DFT results

gas-phase dissociative ionization e⁻ + PMe2(NHMe) → PMe2⁺ + NHMe + 2 e⁻ / PBE0-D3(BJ)//ωB97X-D3(BJ) (remark: not checked against measurements) / Eth (thermochemical, 0 K) 11.03 eV
dissociative electron attachment to gas-phase SiH3(NSi2H6) yielding H⁻ and SiH2(NSi2H6) / r2SCAN-D4//ωB97X-D3(BJ) (remark: not checked against measurements) / Eth (thermochemical, 0 K) 3.00 eV